DFT results

Formula; Symmetry; Case; Method; Remark; Result
isolated Ir adatom at an Ru-alloyed A-type step edge on Ir(111) (Ru in alternate edge sites); -; -; DFT-PBEsol; "the same calculation in r2SCAN+rVV10 missed its lab check on metal adatoms; the added element's arrangement is assumed"; E_ads(step foot) relative to the gas-phase atom (negative = exothermic) -7.896 eV
gaseous BMe2(OtBu); -; name: (tert-butoxy)dimethylborane; ωB97M-V//ωB97X-D3(BJ); -; energy change of the cation on relaxation from the neutral geometry -0.63 eV
gaseous Si(OMe)(OEt); -; name: ethoxo(methoxo)silicon; ωB97M-V//ωB97X-D3(BJ); "not checked against measurements; more diffuse functions might bind the anion more; the ion is at best metastable"; "EA_ad -0.31 eV; VDE (anion) 0.00 eV"
initially bare monoclinic HfO2(-111), then modified (O replaced by 2 F: 5.3 per nm²); -; recoil ejection of HfF from the surface, kick along the outward normal to the group HfF as a whole, which has 3 Hf-O and 4 Hf-F bonds to the surface and whose Hf lies 1.86 Å below the highest atom, 1.31 nm² cell at 0 K; r²SCAN+rVV10 on r²SCAN geometries; not checked against measurements; neutral HfF removal energy at frozen geometry 21.06 eV
gas-phase ion-pair formation e⁻ + FeCp2 → FeCp⁺ + Cp⁻ + e⁻; -; -; r²SCAN-D4//ωB97X-D3(BJ); not checked against measurements; thermodynamic threshold (T = 0 K) 9.55 eV
a-InGaZnO4 (low density, 5.53 g/cc); -; O atom (of those within 4 Å) whose 1s level changes most at an O vacancy (charge +2); DFT-r2SCAN; "such values missed their lab check; a learned potential made the glass; some sites include a lasting rearrangement of the glass"; "site-averaged magnitude of C_Q for ¹⁷O (32 sites) 4.24 MHz; min abs(C_Q) of ¹⁷O over 32 sites 1.73 MHz; maximum magnitude of the ¹⁷O quadrupolar coupling constant C_Q over 32 sites 6.96 MHz; 1σ width of the distribution of oxygen-17 quadrupolar coupling (C_Q) magnitudes over 32 sites 1.51 MHz; average magnitude of C_Q = e²qQ/h for ¹⁷O over the 5 sites with a bonding environment of 2 In and 1 Ga 5.62 MHz; size of the quadrupole coupling C_Q of ¹⁷O (mean over the 3 sites where it's bonded to 2 In, 1 Ga and 1 Zn) 3.87 MHz"
zinc-blende SiC; -; N interstitial, neutral charge state, 1 unpaired electron, defect concentration 1 × 10²⁰ cm⁻³; HSE06 (partly with r²SCAN force constants) + T-matrix and Boltzmann transport; "the same calculation in r2SCAN missed its lab check; leaves out scattering by the defect's spin or reorientation; may not be converged in the phonon mesh; from a small supercell, whose images affect the defect strongly"; "reduction in lattice thermal conductivity at 300 K 55 %; 1/κ_defective − 1/κ_pristine at 300 K 2.2 m K/kW"
rhombohedral TiBaO3; -; La atom occupying a Ti lattice site; DD-RSH-CAM; -; "shortest La–O separation, defect charge +1 2.18 angstrom; magnitude of the La displacement from its lattice site for defect charge +1 0.12 angstrom; shortest La–O separation, defect charge 0 2.27 angstrom; magnitude of the La displacement from its lattice site for defect charge 0 0.11 angstrom; shortest La–O separation, defect charge -1 2.27 angstrom; magnitude of the La displacement from its lattice site for defect charge -1 0.14 angstrom"
aqueous oxidation of the Si-B bond of SiH2(OH)-BH3⁻ (a cluster model of boron-doped silicon) by peracetic acid; -; single-step oxidation in 1 M etchant, 3 extra water molecules treated explicitly; ωB97M-V/SMD//B3LYP-D4; this method missed its lab check; "largest free energy barrier at 25 °C measured from the reactants or any preceding minimum 106.9 kJ mol⁻¹; log₁₀(k_TST/s⁻¹) per bond (25 °C, [etchant] = 1 M) -5.9; base-10 logarithm of the second-order rate constant per bond in L/(mol·s) from the Eyring equation at 25 °C and infinite dilution -5.9"
interstitial H near the interface of amorphous Al2O3 on amorphous InGaZn4O7; -; 4.4 Å into the amorphous InGaZn4O7 from interface 2, bonded to 1 O at charge +1, bonded to 1 In + 1 Zn at charge -1; DFT-HSE06; "one site in one model; one charge is only metastable; the glass itself may hold the carrier; its depth differs with its charge; this method missed its lab check"; "thermodynamic charge-state transition energy (+1/-1) measured from the valence band top of amorphous InGaZn4O7 3.11 eV; EC − Et (+1/-1, a-InGaZn4O7) -0.64 eV; thermodynamic charge-state transition energy (+1/-1) measured from the valence band top of amorphous Al2O3 3.34 eV; EC − Et (+1/-1, a-Al2O3) 2.10 eV"
isolated neutral Ca–Cs atom pair; -; for the lowest-energy unrestricted determinant found; scalar-relativistic r²SCAN; -; "⟨S²⟩ at 1.2 Å 3.80; ⟨S²⟩ at 1.3 Å 3.76; ⟨S²⟩ at 1.4 Å 3.76; ⟨S²⟩ at 1.5 Å 0.76; ⟨S²⟩ at 1.6 Å 0.76; ⟨S²⟩ at 1.8 Å 0.81"
gas-phase reaction AlH2(OtBu) → AlH + tBuOH; -; -; ωB97M-V//PBE0-D3(BJ); not checked against measurements; "enthalpy of reaction at 298 K 247.2 kJ mol⁻¹; free energy change ΔG for the reaction at 298 K, 1 bar 206 kJ mol⁻¹; free energy change ΔG for the reaction at 500 K, 1 bar 177 kJ mol⁻¹; free energy change ΔG for the reaction at 700 K, 1 bar 149 kJ mol⁻¹"
a-In-Zn-O (cation ratio In:Zn = 1:5); -; "O atom (bonded to 4 Zn; 3.05 Å from the defect) at interstitial H (charge -1; as H on metal; nearest metals Zn at 1.6 Å, Zn at 1.7 Å, Zn at 2.7 Å, Zn at 2.8 Å and In at 2.8 Å)"; HSE06 on r²SCAN geometries; "such values missed their lab check; a learned potential made the glass; usually not the lowest form at this charge"; ¹⁷O quadrupolar coupling constant C_Q 2.38 MHz
Si(001)-(2×1)-Cl surface with the in-plane lattice strained −3.0% from its unstrained value; -; reaction SiCl2(g) + Cl* → SiCl3* (insertion in a surface bond) at a surface Si atom, surface cell area 2.22 nm²; ωB97M-V//r²SCAN+rVV10; not checked against measurements; "Ea (relative to the adsorbed state) 0.64 eV; energy of the transition state above the separated reactants 0.31 eV; activation energy for the back reaction 1.57 eV; energetic span of the reaction path (largest rise from any state to a later one) 0.64 eV"
NbAs; I4_1md; substrate-free layer, 1.77 nm thick, parallel to the (001) plane, asymmetric slab of 12 atomic layers, ordered O adlayer (8.3 atoms/nm²) on the Nb-terminated top surface, 300 K, transport along the lower-conductivity in-plane <100> direction; PBEsol + non-self-consistent spin-orbit coupling on rescaled r²SCAN geometries; not checked against measurements; "ballistic electrical conductance per unit transverse length 5.36 G₀/nm; area-normalized ballistic conductance 0.237 ×10¹⁵ S/m²; bulk-normalized ballistic conductance per area 5.11; conductivity relative to bulk at the same constant relaxation time 4.62"
isolated neutral Mg–Te atom pair; -; lowest-lying state found, central collision (b = 0), energy in the centre-of-mass frame; scalar-relativistic ωB97M-V; not checked against measurements; apsis of the collision at 1000 eV 0.531 angstrom